1. Al3Nb (space group I4/mmm), randomly placed Nb vacancies, D022 structure, 6.2 per 100 lattice sites, or 25% of the Nb sites: DFT-PBEsol minimum interatomic distance r_min for Nb-Nb pairs 3.74 angstrom, closest Nb···Al contact 2.67 angstrom, minimum interatomic distance r_min for Al-Al pairs 2.64 angstrom